Computed values

Within r2SCAN, kalsilite (AlKSiO4) in P6_3 is found to have a volumetric mass density of 2.61 g/cm3, an energy relative to competing phases of -52 meV atom⁻¹ and a cohesive energy E_c of 5.95 eV atom⁻¹. As measured, it has a density of 2.618 g/cm³ (kalsilite, 298 K, X-ray diffraction). NaSr2Ge3O8(OH) in P-1 was studied in r2SCAN, where its net magnetic moment μ equals 0.00 μB/atom. Within r2SCAN, Ruddlesden–Popper V3Sr4O10 is found to have an enthalpy of formation of -3.04 eV atom⁻¹. Rh4NiGe2 in R-3m was studied in r2SCAN, where its net magnetic moment μ equals 0.24 μB/atom.